First-principles data

r2SCAN predicts that tetragonal YIrAl4Si2 (space group No. 123) has a calculated density of 5.231 g/cm3, a mean distance to the closest neighbouring atom of 2.527 Å, a lattice parameter a of 4.174 Å, a cell length c of 8.114 Å and an average Y-site bond length (16 nearest neighbors) of 3.288 Å. r2SCAN gives monoclinic Ta4ZrTi3Si4 (space group No. 12) a calculated density of 9.233 g/cm3, a mean distance to the closest neighbouring atom of 2.611 Å, a lattice parameter a of 5.165 Å, a lattice parameter b of 14.45 Å, a cell length c of 5.164 Å and a lattice parameter β (conventional cell) of 91.52 degrees. HSE06 gives tetragonal SnPb3O4 (space group No. 107) a calculated density of 7.940 g/cm3, a mean distance to the closest neighbouring atom of 2.239 Å, a lattice parameter a of 5.555 Å, a cell length c of 10.90 Å and an average Sn-site bond length (4 nearest neighbors) of 2.189 Å. r2SCAN gives hexagonal TiPtGe (space group No. 186) a calculated density of 10.74 g/cm3, a mean distance to the closest neighbouring atom of 2.554 Å, a lattice parameter a of 4.191 Å, a cell length c of 6.417 Å and an average Ti-site bond length (14 nearest neighbors) of 2.964 Å. HSE06 predicts that hexagonal SrPdO3 (space group No. 186) has a calculated density of 5.726 g/cm3, a mean distance to the closest neighbouring atom of 2.088 Å, a lattice parameter a of 5.533 Å, a cell length c of 5.295 Å and an average Sr-site bond length (9 nearest neighbors) of 2.763 Å. r2SCAN gives rhombohedral Pb3GeSi10 (space group No. 160) a calculated density of 4.806 g/cm3, a mean distance to the closest neighbouring atom of 2.413 Å, a lattice parameter a of 4.072 Å, a cell length c of 70.36 Å and an average Pb-site bond length (4 nearest neighbors) of 2.646 Å. HSE06 predicts that HgZn3Te4 (space group Cm) has a calculated density of 6.165 g/cm3, a mean distance to the closest neighbouring atom of 2.684 Å, a lattice parameter a of 16.39 Å, a lattice parameter b of 4.408 Å, a cell length c of 7.638 Å and a lattice parameter β (conventional cell) of 117.6 degrees. r2SCAN gives orthorhombic Ga3AlP2Bi2 (space group No. 38) a calculated density of 5.795 g/cm3, a mean distance to the closest neighbouring atom of 2.498 Å, a lattice parameter a of 4.158 Å, a lattice parameter b of 8.298 Å, a cell length c of 11.89 Å and an average Bi-site bond length (4 nearest neighbors) of 2.676 Å. r2SCAN gives hexagonal Y3AgAl5 (space group No. 189) a calculated density of 4.476 g/cm3, a mean distance to the closest neighbouring atom of 2.811 Å, a lattice parameter a of 7.031 Å, a cell length c of 4.415 Å and an average Ag-site bond length (9 nearest neighbors) of 2.839 Å. PBEsol gives tetragonal Ti4WCo5 (space group No. 123) a calculated density of 8.839 g/cm3, a mean distance to the closest neighbouring atom of 2.514 Å, a lattice parameter a of 2.831 Å, a cell length c of 15.70 Å and an average W-site bond length (14 nearest neighbors) of 2.781 Å. PBEsol gives ScAl2N3 (space group Immm) a calculated density of 4.183 g/cm3, a mean distance to the closest neighbouring atom of 2.043 Å, a lattice parameter a of 2.953 Å, a lattice parameter b of 4.281 Å, a cell length c of 8.852 Å and an average Al-site bond length (6 nearest neighbors) of 2.081 Å. r2SCAN gives orthorhombic Sb2GeO5 (space group No. 36) a calculated density of 5.729 g/cm3, a mean distance to the closest neighbouring atom of 1.865 Å, a lattice parameter a of 16.58 Å, a lattice parameter b of 5.123 Å, a cell length c of 5.408 Å and an average Sb-site bond length (6 nearest neighbors) of 2.376 Å.